First-principles data

- dissociation of adsorbed Mo(PF3)5 into adsorbed Mo(PF3)4 and PF3 on the Si-terminated Mo5Si3(110) surface: rev-vdW-DF2 length of the breaking Mo-P bond in the transition state 3.09 Å, ν_imag of the transition state (magnitude, slab frozen) 81 1/cm, transition-state net Bader charge of the adsorbate -0.27 e, ΔE_ZPE‡ for the forward reaction -0.04 eV